Simulation summary

[r²SCAN] VCr5Si2 (P-4m2): density of states within about 0.4 eV of the Fermi energy = 0.602 states/eV per atom, energy of mixing ΔE_mix (reference states: V3Si and Cr3Si, both in space group Pm-3n) = -24.99 meV per atom
[AM05] Fe4Pt5Ni7 (P-4m2), Ag_{Pt} (next to 4 Fe and 8 Ni), 20% Ag substitution: density of states within about 0.4 eV of the Fermi energy = 0.968 states/eV per atom, spin polarization near the Fermi level = -55.16 %, total spin moment m_s of the cell = 18.09 Bohr magnetons, maximum atom-resolved spin moment = 3.012 Bohr magnetons
[revPBE] Zr6MnTe2 (P-62m): density of states within about 0.4 eV of the Fermi energy = 0.823 states/eV per atom, spin polarization near the Fermi level = -9.08 %, maximum atom-resolved spin moment = 1.716 Bohr magnetons
[vdW-DF-C09] YSc3B8 (P6/mmm): density of states within about 0.4 eV of the Fermi energy = 0.314 states/eV per atom
[GGA-PBE] D03 Cu3Al (Fm-3m), Co_{Cu} (next to 4 Al and 4 Cu), 1/24 substitution (remark: doubtful: the k-mesh, or the interpolation on it, may be too coarse): density of states within about 0.4 eV of the Fermi energy = 0.278 states/eV per atom
[PBEsol+U] YAl4 (Imma): density of states within about 0.4 eV of the Fermi energy = 0.303 states/eV per atom
[r²SCAN] D019 YAl3 (P63/mmc), neutral Y vacancy, 24-atom cell: density of states within about 0.4 eV of the Fermi energy = 0.393 states/eV per atom
[LDA] SnSi2Ge3 (P3m1): density of states within about 0.4 eV of the Fermi energy = 0.095 states/eV per atom
[r²SCAN] W2CuAl5 (Cmmm), biaxially strained by +1.6% in the (110) plane: density of states within about 0.4 eV of the Fermi energy = 0.128 states/eV per atom
[r²SCAN+D3(BJ)] ZrTa5C6 (P-3m1): density of states within about 0.4 eV of the Fermi energy = 0.280 states/eV per atom
[GGA-PBE] W5Mo2C7 (Cm), neutral H_{i}, simulation box of 42 atoms: density of states within about 0.4 eV of the Fermi energy = 0.153 states/eV per atom
[rev-vdW-DF2] Hf2CN (P4/mmm), B_{C}, 25% B substitution: density of states within about 0.4 eV of the Fermi energy = 0.225 states/eV per atom
[LDA] TiMoSi4 (P2/c): density of states within about 0.4 eV of the Fermi energy = 0.401 states/eV per atom
[GGA-PBE] zinc-blende GaBi (F-43m): density of states within about 0.4 eV of the Fermi energy = 0.128 states/eV per atom
[LDA (VWN)] ZrTi2N3 (P-3m1): density of states within about 0.4 eV of the Fermi energy = 0.389 states/eV per atom
[GGA-PBE] CuPt-ordered In2AsSb (R3m), Zn substituting for In (next to 3 As and 1 Sb), 1 in 14 (remark: doubtful): density of states within about 0.4 eV of the Fermi energy = 0.141 states/eV per atom